First-principles data

Hf5ZrN6 in P-3m1, No. 164 | DFT-PBEsol | computed band gap: 0.00 eV
ordered Cd0.2Hg0.2Zn0.6S in R3m, No. 160 | DFT (LDA) | computed band gap: 0.60 eV
ideal β-cristobalite silica, uniaxial strain ∥ [001]: +3.6%, transverse dimensions constant | DFT-PBE | computed band gap: 5.41 eV; vs expt.: unstrained SiO2 (amorphous, fused silica): band gap = 9.0 eV (298 K)
LiGaF4 in R-3m, on the lattice of LiInF4 | DFT (LDA) | computed band gap: 3.47 eV